Calculated properties

| Compound | Space group | Case | Theory | Remark | Result |
|---|---|---|---|---|---|
| adsorbed layer of N(CH<sub>3</sub>)<sub>2</sub> on Al-terminated Al<sub>3</sub>Ti(110) | - | periodic surface cell of 1.4 square nanometres | optB88-vdW//rev-vdW-DF2 | not checked against measurements; the surface itself rearranges; may be far too high, as forms that rebuild the surface were set aside | adsorbate formation energy, averaged over all adsorbates at 7.1/nm², with respect to CH<sub>4</sub>(g), NH<sub>3</sub>(g) and H<sub>2</sub>(g) 1.91 eV |
| hydrogen interstitial (H_i) in amorphous In-Ga oxide with In:Ga = 2:1 | - | sample #5 (180 atoms), Fermi level at the CBM, relative to ½H<sub>2</sub> | HSE06 (relaxed in HSE06) | a learned potential made the glass; the activation energy is too high, to judge by measurements | sum of the lowest formation energy and the long-range migration barrier, charge +1 0.09 eV |
| the reaction MoO2I2(g) + 4 BH3(g) → Mo(s) + 2 BH2OH(g) + 2 BH2I(g) + H2(g) | - | - | RPBE//rev-vdW-DF2 | this method missed its lab check, putting depositions too far uphill | electronic contribution to the reaction energy -3.11 eV; ΔG at 200 °C with each gas at 1 bar -2.89 eV; ΔG at 300 °C with each gas at 1 bar -2.88 eV; ΔG at 400 °C with each gas at 1 bar -2.88 eV |
| NiAl | Pm-3m | nitrogen in an interstitial position | PBEsol | not checked against measurements | relative formation energy of N (most stable site = 0) under extreme Ni-rich conditions, at which a native defect forms at no energy cost 0.00 eV; relative formation energy of N (most stable site = 0) under extreme Al-rich conditions, at which a native defect forms at no energy cost 0.94 eV; ΔE<sub>f</sub> relative to the most stable N site (midpoint chemical potentials) 0.44 eV |
| V<sub>3</sub>Ga<sub>2</sub>N | P4<sub>1</sub>32 | relaxed using the r2SCAN functional | r2SCAN + SOC + Boltzmann transport with a constant mean free path | the same calculation in r2SCAN missed its lab check; a lower, magnetic state may exist; the mean Hall coefficient's sign depends on the scattering that is assumed | weak-field ordinary Hall coefficient at 295 K 1.76 ×10⁻¹⁰ m³/C |
| gas-phase silylation reaction SiH(CH<sub>3</sub>)<sub>3</sub> + Si<sub>2</sub>H<sub>6</sub> → CH<sub>3</sub>Si(CH<sub>3</sub>)<sub>2</sub>SiH<sub>3</sub> + SiH<sub>4</sub> | - | - | r2SCAN-D4//ωB97X-D3(BJ) | not checked against measurements | enthalpy of activation at 298 K (singlet pathway, from separated reactants) 248.3 kJ mol⁻¹ |
| gaseous SnBr3 | - | name: tin tribromide | binary-encounter-Bethe (BEB) theory on Hartree-Fock orbitals with an ωB97M-V threshold | not checked against measurements | Maxwellian electron-impact ionization rate coefficient at T<sub>e</sub> = 2 eV 4.5e-16 m³/s; Maxwellian electron-impact ionization rate coefficient at T<sub>e</sub> = 3 eV 3.9e-15 m³/s; Maxwellian electron-impact ionization rate coefficient at T<sub>e</sub> = 5 eV 2.5e-14 m³/s; Maxwellian electron-impact ionization rate coefficient at T<sub>e</sub> = 10 eV 1.2e-13 m³/s |
| RuAl | Pm-3m | free-standing 0.75 nm thick (100) film, thickness 5 atomic layers, two Al-terminated surfaces, plus an ordered top-side H adlayer, areal density 5.6 at./nm² | PBEsol on rescaled r2SCAN geometries | not checked against measurements | adsorption energy per H atom relative to ½ H<sub>2</sub> (negative = bound, no ZPE) -0.07 eV |